| crystal | space group | theory | m$_e$* [m_0] | experiment |
|---|---|---|---|---|
| Ac$_3$SbN$_2$ | Cmcm | r2SCAN+rVV10 | 0.49 | - |
| K$_4$Au$_2$BiSb | Amm2 | r2SCAN+rVV10 | 0.35 | - |
| BaF$_3$ | R$\bar{3}$m | r2SCAN | 21.00 | - |
| C$_{10}$H$_9$Br$_4$N$_3$Pt | P2$_1$/m | r2SCAN+rVV10 | 0.49 | - |
| Ba2NpAmO6 | Fm-3m | r2SCAN | 6.10 | - |
| Ni3TiSb2(PO4)6 | R3 | r2SCAN+U | 2.10 | - |
| Ca$_8$Mn$_5$Ti$_3$O$_{24}$ | P4/mmm | r2SCAN+U | 0.41 | - |
| C4H4N2OS | P21/c | r2SCAN+rVV10 | 2.00 | - |
| alpha-quartz silica | P3$_2$21 | r2SCAN | 0.50 | SiO2 (amorphous): electron mass 0.5 m_e (film, tunnelling effective mass, thermally grown thin oxide, Fowler-Nordheim tunnelling) |
| rubidium tetraiodozincate | P2$_1$/m | r2SCAN+rVV10 | 0.47 | - |
| NbVCo2Sn2 | Pm | r2SCAN | 0.63 | - |
| C$_{14}$H$_{13}$N$_5$O$_2$S | P$\bar{1}$ | r2SCAN+rVV10 | 9.10 | - |
| C6H11Cl13N2Zn6 | C2 | r2SCAN+rVV10 | 0.67 | - |
| CsCaVO$_4$ | P2$_1$/m | r2SCAN | 6.60 | - |
| K$_2$InPuO$_6$ | Fm$\bar{3}$m | r2SCAN | 19.00 | - |
| NaCa$_2$GaF$_8$ | Cmmm | r2SCAN | 0.61 | - |
| Ba2AmSnO6 | Fm-3m | r2SCAN | 1.40 | - |
| C$_4$H$_8$N$_2$O$_4$ | Pbca | r2SCAN+rVV10 | 3.10 | - |
| Mg$_{14}$NiCrO$_{16}$ | Pmmm | r2SCAN+U | 2.80 | - |
| PdPtF$_6$ | R$\bar{3}$ | r2SCAN | 3.10 | - |
| C$_6$H$_4$F$_3$N | P2$_1$2$_1$2$_1$ | r2SCAN+rVV10 | 2.80 | - |
| CsMnScS$_3$ | Cmcm | r2SCAN+rVV10 | 1.50 | - |
| NaVF$_4$ | P2$_1$/c | r2SCAN+U | 15.00 | - |
| Li6PS5I | Cc | r2SCAN | 0.45 | - |
| NH4I3 | Pnma | r2SCAN+rVV10 | 1.70 | - |
| gurimite (barium orthovanadate) | - | r2SCAN | 2.60 | - |
| Ca5Ga2As6 | Pbam | r2SCAN | 0.32 | - |
| Cs$_2$Rb$_2$KCuSb$_2$ | R$\bar{3}$m | r2SCAN+rVV10 | 0.24 | - |
| NaCaScBr$_6$ | P$\bar{3}$1c | r2SCAN+rVV10 | 8.70 | - |
| BaSrCa$_2$Sb$_2$O | I4mm | r2SCAN+rVV10 | 0.23 | - |
| C$_{16}$H$_{12}$CoN$_6$S$_2$ | C2/c | r2SCAN+rVV10 | 36.00 | - |
| KLiO | Cmce | r2SCAN | 0.48 | - |